First-principles data

r²SCAN on r²SCAN+rVV10 geometries predicts that a surface Ru atom (bonded to 3 H and 9 Ru, and to P of the adsorbate; 0.4 Å above the adsorbate-free surface's top heavy atom) beside intact adsorbed PCl3 on Ru(0001), with a full layer of H in fcc hollows (coverage 0.99 per nm²) has a Ru Bader charge (ground state) of 0.16 e and a final-state partial charge on Ru from Bader analysis, including the charge of the core hole of -0.16 e.